InZr2 (P6_3/mmc, #194) by r²SCAN+D3(BJ) -> average volume per atom 22.0 Å3/atom
Ga2PdPtTi2 (P-6m2, #187), under an applied pressure of 12 GPa by DFT (PBEsol) -> average volume per atom 13.9 Å3/atom
CdHgSe3Zn (Cc, #9), under uniaxial strain of +1% in the [010] direction by r²SCAN+D3(BJ)-ATM -> elastic strain energy 0.425 meV per atom, uniaxial stress (tension positive) 0.515 GPa
Al3Ni2Pt (Cmmm, #65), at the lattice parameters of Ni2CuAl3 by r2SCAN meta-GGA (remark: without LO-TO splitting) -> highest phonon wavenumber at q = 0 (without LO–TO splitting) 394 cm-1
ordered In0.5Al0.5P0.5Sb0.5 (Pmm2, #25), under an applied pressure of 1.5 GPa by r2SCAN meta-GGA -> cell parameter a 4.179 Å, lattice parameter b 4.254 Å, lattice parameter c 5.993 Å, ρ 4.591 g/cm³, mean nearest-neighbour (NN) spacing 2.510 Å, shortest Sb–neighbor distance in the first coordination shell 2.621 Å
TiV2Si2C5 (P3m1), on the lattice of TiNb2Si2C5 by r²SCAN+SOC -> calculated band-gap energy 0.00 eV
ordered TlGaS1.5Te0.5 (P3m1, #156), under an applied pressure of 1.5 GPa by MACE-MPA-0+D3(BJ) (machine-learned potential) -> lowest ω_opt(Γ) (< 0 if imaginary) 14.22 cm-1
LaFClI (R3m), +1.5% biaxial strain in the (0001) plane, other dimensions held by PBEsol+D3 -> calculated band-gap energy 2.97 eV
LaRu (P63/mmc) by rSCAN -> ΔH_f -0.26 eV atom⁻¹
C4Mo2TaW (P2/m, #10) by DFT (PBEsol) -> incompressibility 361 GPa
Cl3RbV (P6_3/mmc, #194) by DFT (PBEsol) (remark: not the ground state) -> net magnetic moment μ 0.48 μB/atom
Br6CaCdInNa (R3, #146) by DFT (PBEsol) -> total (electronic + ionic) dielectric constant 11.0
CdF6InMo (P312, #149) by r2SCAN meta-GGA -> maximum site-projected spin moment 1.992 Bohr magnetons
Ba2VO4 (I4/mmm), +3% biaxial strain in the (100) plane by r2SCAN meta-GGA -> lowest ω_opt(Γ) (< 0 if imaginary) -194.5 cm-1
CHf2N3Zr2 (Cmmm, #65) by MACE-MPA-0 (machine-learned potential) -> lowest ω_opt(Γ) (< 0 if imaginary) 91.95 cm-1
PtRh2Sc (P4/mmm, #123) by r2SCAN meta-GGA -> cell parameter a 3.943 Å, lattice parameter c 3.880 Å, ρ 12.27 g/cm³, mean nearest-neighbour (NN) spacing 2.766 Å